Calculated properties

At the HSE12 level, neutral V_Sc in BaSc2HfO6 in #26 (supercell of 40 atoms) shows a calculated largest E_g near the Fermi energy of 2.601 eV, a calculated occupied-unoccupied gap of 2.056 eV, a total spin moment per cell of 3 μ_B and a largest single-site spin moment (m_max) of 0.706 μ_B.
According to PBEsol, a Sc2HfPd3Ge3(0 1 0) slab in #38 (5.8 Å thick) has a DOS near E_F (about ±0.2 eV) of 0.668 states/eV per atom.
At the PBEsol level, ordered LiMg0.25Zn0.25Cd0.5As in #121 shows a polycrystalline P-wave velocity of 4.674 km s⁻¹, a speed of sound (shear waves, polycrystal) of 2.783 km s⁻¹ and a Debye temperature from elastic constants of 342.6 K.
According to HSE06, Nb substituting for In in rock-salt InSe in Fm-3m (1 in 16) (remark: doubtful) has a substitutional energy of -0.15 eV.
At the PET-OMAD-S (machine-learned potential) level, Ca2PdPtIn in #5 shows a polycrystalline shear modulus in the Voigt-Reuss-Hill approximation of 26.80 GPa, a modulus of elasticity (Hill average) of 71.14 GPa, a frequency of the highest optical mode at Γ in the computed cell of 208.2 cm-1, an energy relative to the composition-weighted average of Ca2Pt2In and Ca2Pd2In in their C2/c forms of -1.608 meV atom⁻¹, a ν_H of 0.327 and a polycrystalline P-wave velocity of 3.747 km s⁻¹.
At the vdW-DF3-opt2 level, a sheet of AlPSe3 in R3 (2 layers) shows a CBM effective mass of 0.21 m₀.
At the MS-B86bl level, a sheet of CaPS3 in #12 (2-layer stack) shows an electron affinity of 3.89 eV.
According to r2SCAN+rVV10, Cr_Sn (site 2 of 3) in ordered Sn0.75Ge0.25S0.75Se1.25 in #156 (1 of 12 replaced) has a substitutional energy of -0.30 eV.
At the HSE06 level, a Sr3CoC3N3(0001) slab in #176 (5.3 Å thick) shows an E_vac − E_VBM of 2.37 eV.
At the HSE06 level, Ba4GeBr4 in #12 shows a lattice constant a of 16.30 Å, a b lattice parameter of 4.845 Å, a lattice constant c of 11.81 Å, a density ρ of 3.906 g/cc, an average nearest-neighbor distance ⟨d_NN⟩ of 3.275 Å and an interaxial angle β in the conventional cell of 120.8 deg.
At the r2SCAN level, an Y5CuGa4(1 0 1) slab in #123 (3.4 Å thick) shows an average nearest-neighbor distance ⟨d_NN⟩ of 2.821 Å, a film thickness (nucleus to nucleus) of 2.841 Å and a shortest interatomic distance of 2.756 Å.
According to vdW-DF3-opt2, a Sr5CaO6(0 1 0) slab in #12 (10.8 Å thick) has a calculated direct band gap of 1.563 eV.
According to optB86b-vdW, Sc3Au2Zn4 in #12 has a calculated electronic band gap of 0.00 eV.
According to PBEsol, As_Se in ordered Mg0.5Cd0.25Zn0.25Se in #121 (1 of 16 replaced) (remark: doubtful) has a substitutional energy of 2.47 eV.
According to PBEsol, the (110) surface of CoFe in Pm-3m (9.9 Å film) has a net spin moment of 2.22 μB/atom.
According to GAM, HfPtGe in Pnma has a calculated occupied-unoccupied gap of 0.000 eV.
At the WC level, a NbCuSn(0 1 0) slab in #62 (7.8 Å thick) shows a DOS near E_F (about ±0.2 eV) of 0.569 states/eV per atom.
According to vdW-DF2, In2AlAs3 in #5 has a calculated occupied-unoccupied gap of 0.139 eV.
At the r2SCAN level, neutral O_i in Ni3Fe in #8 (supercell of 32 atoms) shows a largest displacement of a host atom of 0.207 Å.
According to HSE06+D3, As_S in GaSF in #58 (1 of 8 replaced) has a lattice constant a of 5.085 Å, a b lattice parameter of 11.56 Å, a lattice constant c of 3.700 Å, a mean dopant-site bond length (CN = 3) of 2.400 Å and a change in cell volume per atom of 1.141 %.
According to r2SCANh, SnSb2Te4 in #166 has a calculated largest E_g near the Fermi energy of 0.669 eV and a calculated occupied-unoccupied gap of 0.669 eV.
At the MACE-MPA-0 (machine-learned potential) level, an ordered In0.2Ga0.2Al0.6Sb(11-20) slab in #160 (4.4 Å thick) shows a γ_surf of 0.41 J m-2.
According to HSE12s, neutral S_Bi in SrBiBS4 in #2 (supercell of 28 atoms) (remark: doubtful) has a calculated largest E_g near the Fermi energy of 1.177 eV.
At the PBEsol level, Sr2WO5 in #5 shows a bulk modulus B of 63 GPa.